DFT results

## tetragonal Ag2Cu3 (space group P4/nmm, tetragonal), zinc at the silver position (13-fold site), sublattice concentration 1/16
BEEF-vdW results
substitution energy: -0.23 eV